Calculated properties

Compound  Symmetry  Case  Functional  Remark  Defect formation enthalpy ΔHf [eV]
ScYSi2O7  C2, #5  neutral Li in an interstitial position (Li_i), relative to the pure elements, supercell of 33 atoms  GGA-PBEsol  doubtful: it includes the strain energy of another functional's geometry  1.4
Pb4TeSe3  Pm-3m, #221  neutral H in an interstitial position (H_i), relative to the pure elements, supercell of 32 atoms  AM05  doubtful: it includes the strain energy of another functional's geometry  1.3
In2CS  R3m  neutral S-on-C antisite, 28-atom cell, from the pure elements  DFT-LDA  doubtful: it includes the strain energy of another functional's geometry  -2.9
AlGa3As4  P3m1, #156  neutral Ga antisite on the Al site (GaAl), relative to the pure elements, supercell of 32 atoms  DFT-LDA  doubtful  0.4
TaMoSe4  P-6m2  neutral Se-on-Mo antisite, 24-atom cell, from the pure elements  optB88-vdW  doubtful: it includes the strain energy of another functional's geometry  4.9
GaBP2  R3m, #160  neutral Cu in an interstitial position (Cu_i), biaxially strained by +1% in the (0001) plane ({111} in cubic notation), cell of 28 atoms, elemental reference states  GGA-PBE  -  2.1
zinc blende InAs  -  neutral missing In atom (VIn), 32-atom supercell, In-rich conditions  GGA-PBE  -  3.4
SnSi5  P31m, #157  neutral missing Si atom (VSi) (site 5 of 5), 36-atom supercell, Si-rich conditions  DFT-LDA  doubtful: it includes the strain energy of another functional's geometry  3.3
Ge3Si3N8  P-6  neutral Si-on-Ge antisite, 28-atom cell, from the pure elements  WC  doubtful: it includes the strain energy of another functional's geometry  -2.5
Ga2TeSe  P-6m2, #187  neutral Ga antisite on the Te site (GaTe), relative to the pure elements, supercell of 32 atoms  PET-OMat-S (machine-learned potential)  doubtful: it includes the strain energy of another functional's geometry  1.9
Rh  Fm-3m, #225  neutral N in an interstitial position (N_i), relative to the pure elements, supercell of 27 atoms  GGA-PBEsol  -  1.6
zinc-blende AlP  F-43m  neutral Li interstitial, 54-atom cell, P-rich  RPBE  doubtful: it includes the strain energy of another functional's geometry  0.5